DFT results

Q: What does ωB97M-V/SMD//B3LYP-D4 with 12 explicit outer waters and a learned potential's vibrations give for the aqueous conversion of [Ga(C3H2O4)(H2O)4]⁺ (octahedral, singlet, ligand bound by 2 carboxyl O) to [Ga(C3H3O4)(OH)(H2O)4]⁺ (octahedral, singlet, ligand bound by 1 carboxyl O, protonated at carboxyl O) (balanced by liquid water; ligand, in any protonation state: malonate) (remark: not checked against measurements; unsure by about 10 kJ/mol)?
A: The ΔG° at 25 °C is 30.0 kJ mol⁻¹.

Q: What does PBE0-D3(BJ)/SMD//B3LYP-D4 with no outer waters give for the aqueous conversion of [MoF3(OH)2(H2O)]⁻ (distorted octahedral, triplet) to [MoF3(OH)2]⁻ (trigonal bipyramidal, triplet) (balanced by liquid water) (remark: not checked against measurements)?
A: The ΔG° at 25 °C is -1.4 kJ mol⁻¹.

Q: What does LC-ωPBE-D3(BJ)/SMD//B3LYP-D4 with no outer waters give for the aqueous conversion of [Co(C10H12N2O8)(H2O)]²⁻ (capped trigonal prismatic, quartet, ligand bound by 2 amine N and 4 carboxyl O) to [Co(C10H12N2O8)(H2O)]²⁻ (octahedral, quartet, ligand bound by 2 amine N and 3 carboxyl O) (ligand, in any protonation state: ethylenediaminetetraacetate) (remark: not checked against measurements)?
A: The ΔG° at 25 °C is -3.9 kJ mol⁻¹.

Q: What does LC-ωPBE-D3(BJ)/SMD//B3LYP-D4 with no outer waters give for the aqueous conversion of [NbO(OH)2(H2O)3]⁺ (distorted octahedral, singlet) to [NbO(OH)2(H2O)2]⁺ (trigonal bipyramidal, singlet) (balanced by liquid water) (remark: not checked against measurements)?
A: The ΔG° at 25 °C is 16.9 kJ mol⁻¹.

Q: What does ωB97M-V/SMD//B3LYP-D4 with no outer waters give for the aqueous conversion of [YF3(H2O)4] (capped octahedral, singlet) to [YF3(H2O)5] (dodecahedral, singlet) (balanced by liquid water) (remark: not checked against measurements)?
A: The ΔG° at 25 °C is 8.6 kJ mol⁻¹.

Q: What does LC-ωPBE-D3(BJ)/SMD//B3LYP-D4 with no outer waters give for the aqueous conversion of [FeF2(H2O)4] (octahedral, quintet) to [FeF2(H2O)2] (tetrahedral, quintet) (balanced by liquid water) (remark: not checked against measurements)?
A: The ΔG° at 25 °C is -0.7 kJ mol⁻¹.

Task: estimate the LC-ωPBE-D3(BJ)/SMD//B3LYP-D4 with no outer waters result for the aqueous conversion of [Pb(C2H3O2)(H2O)3]⁺ (roughly square pyramidal, singlet, ligand bound by 2 carboxyl O) to [Pb(C2H3O2)(H2O)2]⁺ (pyramidal, with the ion at the apex, singlet, ligand bound by 2 carboxyl O) (balanced by liquid water; ligand, in any protonation state: acetate) (remark: not checked against measurements).
Answer: ΔG° at 25 °C -1.3 kJ mol⁻¹

Task: estimate the ωB97M-V/SMD//B3LYP-D4 with no outer waters result for the aqueous conversion of [Sn(C2H4O2)(OH)(H2O)2]⁺ (distorted seesaw, singlet, ligand bound by 1 carboxyl O, protonated at carboxyl O) to [Sn(C2H3O2)(H2O)2]⁺ (pyramidal, with the ion at the apex, singlet, ligand bound by 2 carboxyl O) (balanced by liquid water; ligand, in any protonation state: acetate) (remark: not checked against measurements).
Answer: ΔG° at 25 °C -12.5 kJ mol⁻¹

Task: estimate the LC-ωPBE-D3(BJ)/SMD//B3LYP-D4 with no outer waters result for the aqueous conversion of [MoO2(C3H2O4)(OH)(H2O)]⁻ (distorted octahedral, singlet, ligand bound by 2 carboxyl O) to [MoO3(C3H3O4)]⁻ (tetrahedral, singlet, ligand bound by 1 carboxyl O, protonated at carboxyl O) (balanced by liquid water; ligand, in any protonation state: malonate) (remark: not checked against measurements).
Answer: ΔG° at 25 °C 4.2 kJ mol⁻¹

Task: estimate the PBE0-D3(BJ)/SMD//B3LYP-D4 with no outer waters result for the aqueous conversion of [MoOF3(H2O)2] (distorted octahedral, doublet) to [MoOF3(H2O)] (square pyramidal, doublet) (balanced by liquid water) (remark: not checked against measurements).
Answer: ΔG° at 25 °C 6.1 kJ mol⁻¹

Task: estimate the LC-ωPBE-D3(BJ)/SMD//B3LYP-D4 with no outer waters result for the aqueous-phase transformation of the distorted octahedral complex [Zr(NH₃)(OH)₄(H₂O)] into the trigonal bipyramidal complex [Zr(NH₃)(OH)₄] (both singlets) (balanced by liquid water) (remark: not checked against measurements).
Answer: ΔG° at 25 °C 2.2 kJ mol⁻¹

Task: estimate the LC-ωPBE-D3(BJ)/SMD//B3LYP-D4 with no outer waters result for the aqueous conversion of [Cu(C4H2O4)(H2O)3] (square pyramidal, doublet, ligand bound by 2 carboxyl O) to [Cu(C4H2O4)(H2O)2] (square planar, doublet, ligand bound by 2 carboxyl O) (balanced by liquid water; ligand, in any protonation state: maleate) (remark: not checked against measurements).
Answer: ΔG° at 25 °C 2.4 kJ mol⁻¹

Q: What does LC-ωPBE-D3(BJ)/SMD//B3LYP-D4 with no outer waters give for the aqueous conversion of [Cu(C2H8N2)(OH)(H2O)2]⁺ (square pyramidal, doublet, ligand bound by 2 amine N) to [Cu(C2H8N2)(OH)(H2O)]⁺ (square planar, doublet, ligand bound by 2 amine N) (balanced by liquid water; ligand, in any protonation state: ethylenediamine) (remark: not checked against measurements)?
A: The ΔG° at 25 °C is -3.2 kJ mol⁻¹.

Q: What does ωB97M-V/SMD//B3LYP-D4 with no outer waters give for the aqueous conversion of [Ru(C3H6NO2)(H2O)4]²⁺ (octahedral, doublet, ligand bound by 1 amine N and 1 carboxyl O) to [Ru(C3H7NO2)(OH)(H2O)3]²⁺ (octahedral, doublet, ligand bound by 1 amine N and 1 carboxyl O, protonated at carboxyl O) (balanced by liquid water; ligand, in any protonation state: β-alaninate) (remark: not checked against measurements)?
A: The ΔG° at 25 °C is 6.1 kJ mol⁻¹.

Task: estimate the LC-ωPBE-D3(BJ)/SMD//B3LYP-D4 with no outer waters result for the reaction [SnCl(OH)₄(H₂O)]⁻ (octahedral, singlet) → [SnCl(OH)₄]⁻ (trigonal bipyramidal, singlet) in water (balanced by liquid water) (remark: not checked against measurements).
Answer: ΔG° at 25 °C -10.5 kJ mol⁻¹

Q: What does LC-ωPBE-D3(BJ)/SMD//B3LYP-D4 with no outer waters give for the aqueous conversion of [In(CHN4)(H2O)5]²⁺ (octahedral, singlet, ligand bound by 1 ring N) to [In(CHN4)(H2O)6]²⁺ (pentagonal bipyramidal, singlet, ligand bound by 1 ring N) (balanced by liquid water; ligand, in any protonation state: tetrazolate) (remark: not checked against measurements)?
A: The ΔG° at 25 °C is 18.4 kJ mol⁻¹.

Task: estimate the r2SCAN-D4/SMD//B3LYP-D4 with no outer waters result for the aqueous conversion of [In(C6H5O7)(OH)(H2O)2]⁻ (distorted octahedral, singlet, ligand bound by 1 alcohol OH and 2 carboxyl O, protonated at coordinated alcohol O) to [In(C6H5O7)(OH)(H2O)]⁻ (trigonal bipyramidal, singlet, ligand bound by 1 alcohol O and 2 carboxyl O, protonated at carboxyl O) (balanced by liquid water; ligand, in any protonation state: citrate) (remark: not checked against measurements).
Answer: ΔG° at 25 °C 17.0 kJ mol⁻¹

Q: What does LC-ωPBE-D3(BJ)/SMD//B3LYP-D4 with no outer waters give for the aqueous conversion of [GaCl(H2O)5]²⁺ (octahedral, singlet) to [GaCl(H2O)4]²⁺ (trigonal bipyramidal, singlet) (balanced by liquid water) (remark: not checked against measurements)?
A: The ΔG° at 25 °C is 22.4 kJ mol⁻¹.

Q: What does r2SCAN-D4/SMD//B3LYP-D4 with no outer waters give for the aqueous conversion of [Zn(C2H8N2)(H2O)4]²⁺ (octahedral, singlet, ligand bound by 2 amine N) to [Zn(C2H8N2)(H2O)3]²⁺ (trigonal bipyramidal, singlet, ligand bound by 2 amine N) (balanced by liquid water; ligand, in any protonation state: ethylenediamine) (remark: not checked against measurements)?
A: The ΔG° at 25 °C is 5.7 kJ mol⁻¹.

Task: estimate the ωB97M-V/SMD//B3LYP-D4 with no outer waters result for the aqueous conversion of C6H8NO6⁻ (singlet, protonated at amine N and carboxyl O) to C6H8NO6⁻ (singlet, closed by a hydrogen bond from an acidic OH to another of its oxygens, protonated at amine N and carboxyl O) (ligand, in any protonation state: nitrilotriacetate) (remark: not checked against measurements).
Answer: ΔG° at 25 °C 6.0 kJ mol⁻¹

Q: What does PBE0-D3(BJ)/SMD//B3LYP-D4 with no outer waters give for the aqueous conversion of [Cd(H3SiO4)(H2O)5]⁺ (octahedral, singlet, ligand bound by 1 O, protonated at O ×3) to [Cd(H3SiO4)(H2O)6]⁺ (pentagonal bipyramidal, singlet, ligand bound by 1 O, protonated at O ×3) (balanced by liquid water; ligand, in any protonation state: silicate) (remark: not checked against measurements)?
A: The ΔG° at 25 °C is 19.2 kJ mol⁻¹.

Task: estimate the r2SCAN-D4/SMD//B3LYP-D4 with no outer waters result for the aqueous conversion of [Ti(C6H4O2)(OH)3(H2O)]⁻ (distorted octahedral, singlet, ligand bound by 2 phenolic O) to [Ti(C6H4O2)(OH)3]⁻ (trigonal bipyramidal, singlet, ligand bound by 2 phenolic O) (balanced by liquid water; ligand, in any protonation state: catecholate) (remark: not checked against measurements).
Answer: ΔG° at 25 °C -4.0 kJ mol⁻¹

Q: What does LC-ωPBE-D3(BJ)/SMD//B3LYP-D4 with no outer waters give for the aqueous conversion of C2H5O7P2³⁻ (singlet, closed by a hydrogen bond from an acidic OH to another of its oxygens, protonated at alcohol O and phosphoryl O) to C2H5O7P2³⁻ (singlet, protonated at alcohol O and phosphoryl O) (ligand, in any protonation state: 1-hydroxyethane-1,1-diphosphonate) (remark: not checked against measurements)?
A: The ΔG° at 25 °C is 21.1 kJ mol⁻¹.

Task: estimate the ωB97M-V/SMD//B3LYP-D4 with no outer waters result for the aqueous-phase transformation of the distorted octahedral complex [ReO₃F(H₂O)₂] into the trigonal bipyramidal complex [ReO₃F(H₂O)] (both singlets) (balanced by liquid water) (remark: not checked against measurements).
Answer: ΔG° at 25 °C 7.5 kJ mol⁻¹

Q: What does PBE0-D3(BJ)/SMD//B3LYP-D4 with no outer waters give for the aqueous conversion of [Y(HO2)2(OH)(H2O)3] (distorted dodecahedral, singlet, ligand bound by 2 O and 2 OH, protonated at coordinated O ×2) to [Y(HO2)2(OH)(H2O)5] (capped square antiprismatic, singlet, ligand bound by 2 O and 1 OH, protonated at O and coordinated O) (balanced by liquid water; ligand, in any protonation state: peroxide) (remark: not checked against measurements)?
A: The ΔG° at 25 °C is 27.8 kJ mol⁻¹.

Task: estimate the r2SCAN-D4/SMD//B3LYP-D4 with no outer waters result for the aqueous conversion of [Ba(OH)(H2O)7]⁺ (distorted dodecahedral, singlet) to [Ba(OH)(H2O)5]⁺ (octahedral, singlet) (balanced by liquid water) (remark: not checked against measurements).
Answer: ΔG° at 25 °C 12.7 kJ mol⁻¹

Q: What does ωB97M-V/SMD//B3LYP-D4 with 12 explicit outer waters and a learned potential's vibrations give for the aqueous conversion of [FeF3(H2O)3]⁻ (octahedral, quintet) to [FeF3(H2O)2]⁻ (trigonal bipyramidal, quintet) (balanced by liquid water) (remark: not checked against measurements; unsure by about 10 kJ/mol)?
A: The ΔG° at 25 °C is 17.0 kJ mol⁻¹.

Q: What does ωB97M-V/SMD//B3LYP-D4 with no outer waters give for the aqueous conversion of [Cu(S2O3)(H2O)3] (square pyramidal, doublet, ligand bound by 1 S and 1 sulfuryl O) to [Cu(S2O3)(H2O)5] (octahedral, doublet, ligand bound by 1 S) (balanced by liquid water; ligand, in any protonation state: thiosulfate) (remark: not checked against measurements)?
A: The ΔG° at 25 °C is 20.7 kJ mol⁻¹.

Task: estimate the LC-ωPBE-D3(BJ)/SMD//B3LYP-D4 with no outer waters result for the aqueous conversion of [TeCl(OH)3(H2O)2] (distorted octahedral, singlet) to [TeCl(OH)3] (seesaw, singlet) (balanced by liquid water) (remark: not checked against measurements).
Answer: ΔG° at 25 °C -22.2 kJ mol⁻¹

Q: What does ωB97M-V/SMD//B3LYP-D4 with no outer waters give for the aqueous conversion of [In(NO3)(H2O)5]²⁺ (octahedral, singlet, ligand bound by 1 O) to [In(NO3)(H2O)6]²⁺ (capped trigonal prismatic, singlet, ligand bound by 1 O) (balanced by liquid water; ligand, in any protonation state: nitrate) (remark: not checked against measurements)?
A: The ΔG° at 25 °C is 8.6 kJ mol⁻¹.

Task: estimate the ωB97M-V/SMD//B3LYP-D4 with no outer waters result for the aqueous conversion of [Ru(C2H3O2)2(H2O)4]⁺ (octahedral, doublet, ligand bound by 2 carboxyl O) to [Ru(C2H3O2)2(H2O)3]⁺ (octahedral, doublet, ligand bound by 3 carboxyl O) (balanced by liquid water; ligand, in any protonation state: acetate) (remark: not checked against measurements).
Answer: ΔG° at 25 °C 10.4 kJ mol⁻¹

Task: estimate the PBE0-D3(BJ)/SMD//B3LYP-D4 with no outer waters result for the aqueous conversion of [Ce(C5H7O2)(H2O)7]²⁺ (tricapped trigonal prismatic, doublet, ligand bound by 2 carbonyl O) to [Ce(C5H7O2)(H2O)6]²⁺ (square antiprismatic, doublet, ligand bound by 2 carbonyl O) (balanced by liquid water; ligand, in any protonation state: acetylacetonate) (remark: not checked against measurements).
Answer: ΔG° at 25 °C 1.0 kJ mol⁻¹